- Pt8PdCu2 in P-1, No. 2, neutral vacant Cu site, supercell size: 33 atoms, reference: pure elements: GGA-PBEsol formation enthalpy 1.42 eV
- Ir3Cu in C2/m, No. 12, neutral Cu-on-Ir antisite defect (next to 4 Cu and 8 Ir), Ir-rich limit, 36-atom supercell: PET-OMat-S (machine-learned potential) formation enthalpy -0.12 eV